Computed values

| Crystal | Space group | System | Functional | Remark | Result |
|---|---|---|---|---|---|
| OsAl | Pm-3m, No. 221 | freestanding 1.47-nm-diameter nanowire oriented along the [100] direction, wire stoichiometry Al19Os19, 38 atoms in the 1D unit cell | PBEsol on rescaled r2SCAN geometries | functionals differ widely on its moments | density of states at the Fermi level 0.923 states/(eV atom) |
| Al3Hf | I4/mmm, No. 139 | unsupported 0.23-nm-thick nanosheet with (112) faces, made, D022-type, film of 1 atomic layer | RPBE on rescaled r2SCAN geometries | the relaxation wasn't fully converged; functionals differ widely on its moments | density of states at the Fermi level 1.02 states/(eV atom) |
| Sc2Al | P63/mmc | antisite disorder, long-range order parameter 0.01, where 1 is ordered and 0 random | LDA on PBEsol geometries | the lattice partly rebuilt itself on relaxing; a cell changed shape, which a film might not allow | density of states at the Fermi level 1.2 states/(eV atom); energy above the perfect crystal 0.160 eV/atom |
| AuAl2 | Fm-3m | free-standing 1.1 nm thick (100) film, 7 atomic layers, both faces Al-terminated | PBEsol + non-self-consistent spin-orbit coupling on rescaled r2SCAN geometries | - | density of states at the Fermi level 0.392 states/(eV atom) |
| Pd2Al3 | P-3m1 | free-standing 1.48 nm thick (11-20) film, 7 atomic layers | r2SCAN | - | density of states at the Fermi level 0.339 states/(eV atom) |
| copper dialuminide | I4/mcm, No. 140 | randomly distributed F interstitials, 6.2 for every 100 atomic sites of the perfect crystal | LDA on PBEsol geometries | - | density of states at the Fermi level 0.32 states/(eV atom) |
| NiSi | Pnma | randomly placed S atoms on Si sites, 3.1 per 100 lattice sites, or 6% of the Si sites | PBEsol | - | density of states at the Fermi level 0.32 states/(eV atom) |
| gold | Fm-3m, No. 225 | unsupported 0.71-nm-thick nanosheet with (111) faces, made, thickness: 3 atomic layers, adsorbate: N (ordered, top side only), coverage: 6.8 atoms/nm² | PBEsol + non-self-consistent spin-orbit coupling on rescaled r2SCAN geometries | - | density of states at the Fermi level (per atom of the conductor) 0.405 states/(eV atom) |
| cobalt monoaluminide | Pm-3m, No. 221 | chemical (antisite) disorder, long-range order parameter S = 0.75 (S = 1 fully ordered, S = 0 fully random), ferromagnetic starting moments | LDA on PBEsol geometries | from only two cells | density of states at the Fermi level 0.84 states/(eV atom); energy above the perfect crystal 0.201 eV/atom |
| titanium disilicide | Fddd, No. 70 | Cr randomly substituted for Ti, 11.9 per 100 lattice sites, i.e. 36% of the Ti sublattice, ferromagnetic initialization | LDA on PBEsol geometries | - | density of states at the Fermi level 0.45 states/(eV atom) |
| scandium trialuminide | Pm-3m, No. 221 | freestanding 2.15-nm-diameter nanowire oriented along the [111] direction, wire stoichiometry Al113Sc38, 151 atoms in the 1D unit cell | RPBE on rescaled r2SCAN geometries | - | density of states at the Fermi level 0.487 states/(eV atom) |
| platinum dialuminide | Fm-3m, No. 225 | chemical (antisite) disorder, long-range order parameter S = 0.00, with 1 fully ordered and 0 fully disordered | LDA on PBEsol geometries | the lattice partly rebuilt itself on relaxing; a cell changed shape, which a film might not allow | density of states at the Fermi level 0.29 states/(eV atom); energy above the perfect crystal 0.246 eV/atom |
| PdSi | Pnma | free-standing 1.36 nm diameter [010] nanowire, 34 atoms per repeat, as Pd17Si17 | PBEsol + non-self-consistent spin-orbit coupling on rescaled r2SCAN geometries | - | density of states at the Fermi level 0.448 states/(eV atom) |
| iridium | Fm-3m, No. 225 | V randomly substituted for Ir, 2.9 for every 100 atomic sites of the perfect crystal | LDA on PBEsol geometries | - | density of states at the Fermi level 0.88 states/(eV atom) |
| ruthenium monoaluminide | Pm-3m, No. 221 | Pt randomly substituted for Ru, c = 11.8/100 per lattice site, or 24% relative to Ru sites only | LDA on PBEsol geometries | - | density of states at the Fermi level 0.52 states/(eV atom) |
| elemental rhodium | Fm-3m, No. 225 | As randomly substituted for Rh, 2.9 for every 100 atomic sites of the perfect crystal | PBEsol | - | density of states at the Fermi level 1.2 states/(eV atom) |